First-principles data

crystal  space group  system  method  result
ZrCr$_4$Co  P4/mmm  -  SevenNet-l3i5 (machine-learned potential)  elastic constant C44 57.16 GPa; Poisson's ratio (Hill average) 0.394; longitudinal speed of sound in a polycrystal 6.008 km/s; transverse speed of sound in a polycrystal 2.516 km/s; elastic Debye temperature 355.7 K
Cr$_3$Co  Pm-3n  -  DFT (PBEsol)  elastic constant C44 109.0 GPa; largest spin moment on one atom 0.709 μB; Poisson's ratio (Hill average) 0.293; longitudinal speed of sound in a polycrystal 7.428 km/s; transverse speed of sound in a polycrystal 4.022 km/s; elastic Debye temperature 602.4 K
Ta$_3$WC$_3$  R3m  -  MACE-MPA-0 (machine-learned potential)  elastic constant C44 15.27 GPa; Poisson's ratio (Hill average) 0.410
K3NbO4  I-42m  -  SevenNet-l3i5 (machine-learned potential)  elastic constant C44 15.06 GPa; Poisson's ratio (Hill average) 0.357; longitudinal speed of sound in a polycrystal 4.496 km/s; transverse speed of sound in a polycrystal 2.119 km/s; elastic Debye temperature 251.8 K
Na$_2$TiF$_6$  P-31m  on the lattice of Na2ZrF6  PET-MAD-S 1.6 (machine-learned potential)  elastic constant C44 23.23 GPa; Poisson's ratio (Hill average) 0.239; longitudinal speed of sound in a polycrystal 4.473 km/s; transverse speed of sound in a polycrystal 2.618 km/s; elastic Debye temperature 360.6 K
Nb$_3$Mn$_5$Co$_3$Zn  P3m1  -  PET-OMat-S (machine-learned potential)  elastic constant C44 67.43 GPa; Poisson's ratio (Hill average) 0.313; longitudinal speed of sound in a polycrystal 5.782 km/s; transverse speed of sound in a polycrystal 3.018 km/s; elastic Debye temperature 429.9 K
In$_2$GaBAs$_4$  I-42m  -  MACE-MPA-0 (machine-learned potential)  elastic constant C44 34.11 GPa; Poisson's ratio (Hill average) 0.312; Vickers hardness (empirical estimate) 4.054 GPa; longitudinal speed of sound in a polycrystal 4.309 km/s; transverse speed of sound in a polycrystal 2.251 km/s; elastic Debye temperature 260.3 K
TiMnIrRu  P42/mmc  -  PET-OMat-S (machine-learned potential)  elastic constant C44 126.0 GPa; Poisson's ratio (Hill average) 0.317; longitudinal speed of sound in a polycrystal 5.341 km/s; transverse speed of sound in a polycrystal 2.763 km/s; elastic Debye temperature 379.6 K
LiZrNiIn  P4/nmm  -  MACE-MPA-0 (machine-learned potential)  elastic constant C44 37.87 GPa; Poisson's ratio (Hill average) 0.286; longitudinal speed of sound in a polycrystal 4.303 km/s; transverse speed of sound in a polycrystal 2.355 km/s; elastic Debye temperature 303.7 K
CoPd$_2$Ni$_4$  R3m  -  MACE-MPA-0 (machine-learned potential)  elastic constant C44 78.79 GPa; Poisson's ratio (Hill average) 0.307; longitudinal speed of sound in a polycrystal 5.659 km/s; transverse speed of sound in a polycrystal 2.988 km/s; elastic Debye temperature 429.5 K
CuTlS$_2$  P-4m2  -  DFT (PBEsol)  elastic constant C44 30.28 GPa; Poisson's ratio (Hill average) 0.352; longitudinal speed of sound in a polycrystal 3.905 km/s; transverse speed of sound in a polycrystal 1.868 km/s; elastic Debye temperature 223.9 K
Cd$_5$Zn$_2$Se$_7$  R3m  -  SevenNet-0 (machine-learned potential)  elastic constant C44 12.40 GPa; Poisson's ratio (Hill average) 0.358; longitudinal speed of sound in a polycrystal 3.548 km/s; transverse speed of sound in a polycrystal 1.666 km/s; elastic Debye temperature 183.7 K
HfMn$_2$P$_2$  I4/mmm  -  SevenNet-0 (machine-learned potential)  elastic constant C44 38.67 GPa; Poisson's ratio (Hill average) 0.398; longitudinal speed of sound in a polycrystal 5.093 km/s; transverse speed of sound in a polycrystal 2.099 km/s; elastic Debye temperature 300.2 K
Ni$_8$Al  I4/mmm  -  EAM (force field)  elastic constant C44 100.6 GPa; Poisson's ratio (Hill average) 0.305; longitudinal speed of sound in a polycrystal 5.557 km/s; transverse speed of sound in a polycrystal 2.946 km/s; elastic Debye temperature 436.1 K
CdMg$_7$S$_5$Se$_3$  P3m1  -  SevenNet-0 (machine-learned potential)  elastic constant C44 15.16 GPa; Poisson's ratio (Hill average) 0.339; longitudinal speed of sound in a polycrystal 5.109 km/s; transverse speed of sound in a polycrystal 2.523 km/s; elastic Debye temperature 288.6 K
SrAg$_3$  R-3m  -  PET-OMat-S (machine-learned potential)  elastic constant C44 12.99 GPa; Poisson's ratio (Hill average) 0.316; longitudinal speed of sound in a polycrystal 2.914 km/s; transverse speed of sound in a polycrystal 1.512 km/s; elastic Debye temperature 171.0 K
Ca2MgAg4Al3  P-4m2  -  PET-MAD-S 1.6 (machine-learned potential)  elastic constant C44 23.25 GPa; Poisson's ratio (Hill average) 0.373; longitudinal speed of sound in a polycrystal 4.138 km/s; transverse speed of sound in a polycrystal 1.861 km/s; elastic Debye temperature 225.1 K
HgGaSbSe  R3m  -  r2SCAN meta-GGA  elastic constant C44 21.80 GPa; Poisson's ratio (Hill average) 0.293; longitudinal speed of sound in a polycrystal 3.516 km/s; transverse speed of sound in a polycrystal 1.903 km/s; elastic Debye temperature 205.4 K
Mg$_2$CuAlTe$_4$  I-42m  -  MACE-MPA-0 (machine-learned potential)  elastic constant C44 21.51 GPa; Poisson's ratio (Hill average) 0.338; longitudinal speed of sound in a polycrystal 3.855 km/s; transverse speed of sound in a polycrystal 1.905 km/s; elastic Debye temperature 202.1 K
PdSn$_3$P$_4$  I-42m  -  SevenNet-l3i5 (machine-learned potential)  elastic constant C44 7.05 GPa; Poisson's ratio (Hill average) 0.431; longitudinal speed of sound in a polycrystal 3.788 km/s; transverse speed of sound in a polycrystal 1.323 km/s; elastic Debye temperature 153.4 K
Mg$_2$AlTaO$_6$  R3  on the lattice of Mg2ScTaO6  MACE-MPA-0 (machine-learned potential)  elastic constant C44 28.37 GPa; Poisson's ratio (Hill average) 0.353; longitudinal speed of sound in a polycrystal 5.219 km/s; transverse speed of sound in a polycrystal 2.487 km/s; elastic Debye temperature 370.6 K
MoNi$_4$  R-3m  on the lattice of MoPd4  EAM (force field)  elastic constant C44 12.12 GPa; Poisson's ratio (Hill average) 0.392; longitudinal speed of sound in a polycrystal 3.502 km/s; transverse speed of sound in a polycrystal 1.479 km/s; elastic Debye temperature 200.6 K
FePd$_5$  P4/mmm  -  EAM (force field)  elastic constant C44 76.69 GPa; Poisson's ratio (Hill average) 0.373; longitudinal speed of sound in a polycrystal 4.764 km/s; transverse speed of sound in a polycrystal 2.144 km/s; elastic Debye temperature 297.0 K
CaPdP  P63/mmc  -  MACE-MPA-0 (machine-learned potential)  elastic constant C44 32.14 GPa; Poisson's ratio (Hill average) 0.322; longitudinal speed of sound in a polycrystal 4.916 km/s; transverse speed of sound in a polycrystal 2.517 km/s; elastic Debye temperature 309.1 K